Simulation summary

Crystal  Method  Segregation energy per defect [eV]  Boundary energy [J/m²]  Excess volume [Å]  Specific resistance [fΩ m²]
Σ3(112) grain boundary in Mo with O at interstitial site 1 and S at both the roomy and tight substitutional sites (6-fold supercell)  r2SCAN  -1.40  -0.244  0.572  0.9916